Calculated properties

Task: estimate the SevenNet-0 (machine-learned potential) result for a Seᵢ⁰ center in Be₂Zn₃SSe₄ in I4̄m2, no. 119 (50-atom host supercell, chemical potentials taken from the elemental phases).
Answer: defect formation energy 2.01 eV

Task: estimate the DFT-r2SCAN result for a Vac(Ge)⁰ center (4-fold site) in Ru₃Ge₇ in Im3̄m, no. 229 (in the germanium-rich limit, using a cell of 40 atoms).
Answer: defect formation energy 1.93 eV

Task: estimate the SOGGA result for a neutral Co vacancy (site 1 of 3) in Ti6TaCo5 in Immm (24-atom cell, from the pure elements) (remark: doubtful: it includes the strain energy of another functional's geometry).
Answer: defect formation energy 2.04 eV

Q: What does DFT-r2SCAN give for a Vac(Au)⁰ center in Pt₄AuCu in P4/mmm, no. 123 (24-atom host supercell, chemical potentials taken from the elemental phases)?
A: The defect formation energy is 0.83 eV.

Q: What does r2SCAN+D3(BJ) give for a S(Te)⁰ center (site 3 of 3) in ordered GaTe₀.₃₇₅Se₀.₁₂₅S₀.₅ in P1, no. 1 (32-atom host supercell, chemical potentials taken from the elemental phases) (remark: doubtful: it includes the strain energy of another functional's geometry)?
A: The defect formation energy is -0.60 eV.

Task: estimate the DFT-HSE06 result for a Vac(Cu)⁰ center (site 4 of 7) in Pd₂Cu₁₃ in P1̄, no. 2 (in the copper-rich limit, using a cell of 30 atoms) (remark: doubtful: it includes the strain energy of another functional's geometry).
Answer: defect formation energy 0.99 eV

Task: estimate the r2SCAN+D3(BJ) result for an Al(Ga)⁰ center in In₃Ga₂AlSb₆ in P2, no. 3 (24-atom host supercell, chemical potentials taken from the elemental phases).
Answer: defect formation energy -0.09 eV

Q: What does DFT-PBEsol give for a Vac(Ir)⁰ center (site 1 of 2) in Zr₂MnIr₂NiAl₂ in P4̄m2, no. 115 (32-atom host supercell, chemical potentials taken from the elemental phases)?
A: The defect formation energy is 2.48 eV.

Q: What does TM give for a Vac(Mg)⁰ center in ordered Mg₀.₂₅Zn₀.₇₅S₀.₂₅Se₀.₇₅ in Cm, no. 8 (32-atom host supercell, chemical potentials taken from the elemental phases) (remark: doubtful: it includes the strain energy of another functional's geometry)?
A: The defect formation energy is 4.89 eV.

Q: What does WC give for a Nb(Rh)⁰ center in Nb₂RhAl₃ in P6₃/mmc, no. 194 (36-atom host supercell, chemical potentials taken from the elemental phases) (remark: doubtful: it includes the strain energy of another functional's geometry)?
A: The defect formation energy is 2.87 eV.

Task: estimate the PET-OMat-S+D3(BJ) (machine-learned potential) result for a neutral I interstitial in KICl2 in R-3m (28-atom cell, from the pure elements).
Answer: defect formation energy 0.05 eV

Q: What does DFT-r2SCAN give for a Nb(Ta)⁰ center in ordered Ta₀.₅Nb₁.₅C in Pmn2₁, no. 31 (24-atom host supercell, chemical potentials taken from the elemental phases)?
A: The defect formation energy is 0.18 eV.

Task: estimate the DFT-r2SCAN result for a Sbᵢ⁰ center in NpSbSe in P4/nmm, no. 129 (24-atom host supercell, chemical potentials taken from the elemental phases) (remark: doubtful: it includes the strain energy of another functional's geometry).
Answer: defect formation energy 3.46 eV

Q: What does DFT-r2SCAN give for a Sn(Sr)⁰ center (7-fold site) in Sr₂SnS₃Se in Ama2, no. 40 (28-atom host supercell, chemical potentials taken from the elemental phases)?
A: The defect formation energy is 4.25 eV.

Q: What does DFT-HSE06 give for a Vac(S)⁰ center (site 1 of 2) in ordered GeS₀.₄Se₀.₄Te₀.₂ in R3m, no. 160 (40-atom host supercell, chemical potentials taken from the elemental phases)?
A: The defect formation energy is 2.51 eV.

Q: What does DFT-PBEsol give for a neutral He interstitial in WCr4Al in F-43m (24-atom cell, from the pure elements)?
A: The defect formation energy is 4.85 eV.

Q: What does DFT-r2SCAN give for a Baᵢ⁰ center in K₂BaTa₃O₉ in P3̄m1, no. 164 (30-atom host supercell, chemical potentials taken from the elemental phases) (remark: doubtful)?
A: The defect formation energy is 4.92 eV.

Task: estimate the DFT-PBEsol result for a Sc(Pd)⁰ center in ScPdP in P31m, no. 157 (27-atom host supercell, chemical potentials taken from the elemental phases).
Answer: defect formation energy 0.87 eV

Task: estimate the DFT-HSE06 result for a Vac(O)⁰ center (site 2 of 3) in double perovskite La₂CoPtO₆ (40-atom host supercell, chemical potentials taken from the elemental phases) (remark: doubtful: it includes the strain energy of another functional's geometry).
Answer: defect formation energy 2.78 eV

Task: estimate the rVV10 result for a Vac(W)⁰ center in NbWS₃Te in Pm, no. 6 (36-atom host supercell, chemical potentials taken from the elemental phases).
Answer: defect formation energy 3.38 eV

Q: What does DFT-r2SCAN give for a neutral Mg vacancy in MgNiIn5 in P4/mmm (28-atom cell, from the pure elements)?
A: The defect formation energy is -0.03 eV.

Task: estimate the DFT-PBEsol result for an Oᵢ⁰ center in Sr₂MgAu₄Ge₃ in P4̄m2, no. 115 (30-atom host supercell, chemical potentials taken from the elemental phases).
Answer: defect formation energy -2.70 eV

Task: estimate the rev-vdW-DF2 result for a Vac(Sc)⁰ center (site 3 of 3) in Sc₅PtNi₄ in P4/mmm, no. 123 (40-atom host supercell, chemical potentials taken from the elemental phases) (remark: doubtful: it includes the strain energy of another functional's geometry).
Answer: defect formation energy 2.96 eV

Q: What does PBEsol+D3(BJ) give for a Vac(Se)⁰ center (site 2 of 2) in ordered ZnS₀.₆₂₅Se₀.₃₇₅ in Pmm2, no. 25 (32-atom host supercell, chemical potentials taken from the elemental phases)?
A: The defect formation energy is 3.44 eV.